DFT results

formula & system & functional & remark & result \\
\hline
a-InGaZnO4 at a low density of 5.53 g/cm³ & O atom (bonded to 1 In, 1 Ga and 1 Zn; 3.41 Å from the defect) at interstitial H (charge -1; as a hydroxyl; nearest metals Ga at 2.3 Å, Zn at 2.6 Å, In at 2.8 Å, In at 2.8 Å and Zn at 2.9 Å) & DFT (r2SCAN) & not checked against measurements; a learned potential made the glass; it may ionize in a larger cell; metals trap two of the electrons, and in HSE06 such forms are almost never as stable as charge +1; includes a lasting rearrangement of the glass; without the cell's charged background, about 0.2 eV higher per unit of positive charge; with the core hole its sign may differ & O 1s XPS binding energy shift (initial-state approximation) referenced to the mean of all O sites in the defect-free film 0.11 eV; initial-state O 1s core-level binding energy shift relative to the same atom in the defect-free structure 0.36 eV \\
α-cristobalite SiO2(101) with 4.9 Q³ silanols/nm² & Mo atom (in Cl3HMoS; bonded to 3 Cl and S, and to O of the surface) of the adsorbed product of the step O-MoCl4* + H2S → O-MoCl3(SH)* + HCl (earlier: MoCl5 binds at O-H and loses Cl as HCl), areal coverage of 0.61 per square nanometer & HSE06 ΔSCF on r2SCAN+rVV10 geometries & not checked against measurements; the product may have lower forms; less sure, as electrons probably drifted into a level that the hole pulls down; about the mean of a spin-split line; functionals disagree widely; less sure for a transition metal in a compound & core-level Mo 3d5/2 binding-energy shift (relative to Mo bonded to 6 C in gaseous hexacarbonylmolybdenum) 4.02 eV \\